First-principles data

With r2SCAN, we obtain for TiHg2Cd in #123 a nearest neighbours (Hg–Cd) of 3.02 Å and a nearest neighbours (Ti–Hg) of 3.02 Å.

Calculations on BaSrYWO6 in #2 with r²SCAN+U yield a nearest neighbours (W–O) of 1.92 Å, a nearest neighbours (Y–O) of 2.19 Å, a nearest neighbours (Sr–O) of 2.58 Å and a nearest neighbours (Ba–O) of 2.75 Å.

Calculations on LaNi2Si in #63 with r2SCAN yield a nearest neighbours (Ni–Si) of 2.31 Å and a nearest neighbours (La–Ni) of 3.02 Å.

With r²SCAN+U, we obtain for KSrUBr6 in P-31c a nearest neighbours (U–Br) of 2.93 Å, a nearest neighbours (Sr–Br) of 3.05 Å and a nearest neighbours (K–Br) of 3.33 Å.

Calculations on CaCuScTe3 in #11 with r²SCAN+rVV10 yield a nearest neighbours (Cu–Te) of 2.64 Å, a nearest neighbours (Sc–Te) of 2.88 Å and a nearest neighbours (Ca–Te) of 3.16 Å.

With r2SCAN, we obtain for Hf2Ni2InBi in #122 a nearest neighbours (Hf–Ni) of 2.62 Å, a nearest neighbours (Ni–Bi) of 2.66 Å and a nearest neighbours (Ni–In) of 2.66 Å.

Calculations on Ca6Si2O in #14 with r2SCAN yield a nearest neighbours (Ca–O) of 2.40 Å and a nearest neighbours (Ca–Si) of 3.00 Å.

With r²SCAN+U, we obtain for MnTi(SO4)3 in R3c a nearest neighbours (S–O) of 1.45 Å, a nearest neighbours (Ti–O) of 1.94 Å and a nearest neighbours (Mn–O) of 2.14 Å.

With r²SCAN+rVV10, we obtain for TlHgIrCl6 in P312 a nearest neighbours (Ir–Cl) of 2.34 Å, a nearest neighbours (Hg–Cl) of 2.69 Å and a nearest neighbours (Tl–Cl) of 3.12 Å.

With r2SCAN, we obtain for SrCa2SbO6 in #1 a nearest neighbours (Sb–O) of 1.96 Å, a nearest neighbours (Ca–O) of 2.26 Å and a nearest neighbours (Sr–O) of 2.39 Å.

Calculations on Rb3Rh2O4 in #63 with r2SCAN yield a nearest neighbours (Rh–O) of 1.97 Å and a nearest neighbours (Rb–O) of 2.75 Å.

Calculations on Y3Ni4Sn2 in #12 with r2SCAN yield a nearest neighbours (Ni–Ni) of 2.40 Å, a nearest neighbours (Ni–Sn) of 2.54 Å and a nearest neighbours (Y–Ni) of 2.78 Å.